{"compound": "non-crystalline InGaZnO4 formed by cooling at 3 kelvin per picosecond", "system": "O atom (bonded to 1 Ga and 2 Zn at 1.80 to 1.98 Å), quenched structure 7, no defects", "method": "LAK on r2SCAN geometries", "remark": "such values missed their lab check; a learned potential made the glass", "C_Q(¹⁷O) [MHz]": 5.07}